HSE06 run on three-N-backbonded Ga dangling bond plus SH near the interface between Si3N4 and the polar faces of GaN, distance from interface 1 0.6 Å, within GaN, (0001) Ga-face in contact with Si3N4 (remark: one site in one model; the site was built around H, so may be tight; a lower structure may be missing; the passivant also bonds to other atoms; a nearby site is lower; a lower state of another sort isn't counted; the defect moves or rebonds away from this site; its depth differs with its charge; not checked against measurements) finished: binding energy (positive if bound) relative to a free SH radical (charge 0 before and after) = 2.45 eV, binding energy (positive if bound) relative to a free SH radical (Fermi level at mid-gap of GaN) = 1.40 eV
r2SCAN run on C dangling bond (backed by three Si) with added SH near the interface of Al2O3 on 4H-SiC(0001), 4H-SiC(000-1) C-face/Al2O3, interface no. 2, 1.1 Å on the semiconductor side (remark: one site in one model; the site was built around H, so may be tight; a lower structure may be missing; the passivant also bonds to other atoms; a nearby site is lower; a lower state of another sort isn't counted; its depth differs with its charge; not checked against measurements) finished: binding energy (positive if bound) relative to a free SH radical (charge 0 before and after) = -0.20 eV, binding energy (positive if bound) relative to a free SH radical (Fermi level at the VBM of 4H-SiC) = -0.20 eV, binding energy (positive if bound) relative to a free SH radical (Fermi level at mid-gap of 4H-SiC) = -0.57 eV